| crystal | symmetry | system | method | result |
|---|---|---|---|---|
| Zr<sub>4</sub>RhGe | I422, No. 97 | (100)-oriented surface, 13.1 Å thick film | rev-vdW-DF2 | electronic density of states near the Fermi level (within about 0.2 eV) 1.069 states/eV per atom |
| Ta<sub>3</sub>W<sub>2</sub>Fe | P4/mmm, No. 123 | Os substitutional on Fe, 1 in every 4 substituted | DFT (r2SCAN) | substitution energy E<sub>sub</sub> -1.23 eV |
| Sr<sub>3</sub>Cu<sub>4</sub>Al<sub>2</sub> | C2/m, No. 12 | (110)-oriented surface, 12.0 Å thick film | DFT-PBEsol | electronic density of states near the Fermi level (within about 0.2 eV) 0.658 states/eV per atom |
| TaRuCu<sub>2</sub> | I4/mmm, No. 139 | (100)-oriented surface, 7.3 Å thick film | DFT (r2SCAN) | E<sub>surf</sub> 2.48 J/m^2 |
| BaSr3Rh2H10 | Pmm2 | - | DFT-PBEsol | average volume per atom 14.0 Å³ per atom |
| Ta2W9Mo | P-3m1 | (10-10) surface, 11.6 Å film | DFT (r2SCAN) | electronic density of states near the Fermi level (within about 0.2 eV) 0.524 states/eV per atom |
| La8As5S3 | R-3m | - | r2SCAN+D3(BJ)-ATM+SOC | electronic density of states near the Fermi level (within about 0.4 eV) 0.333 states/eV per atom |
| InSbSe3 | P3m1 | sheet, 3 layers | PET-MAD-S 1.6+D3(BJ) (machine-learned potential) | energy of cleavage 0.38 J/m^2 |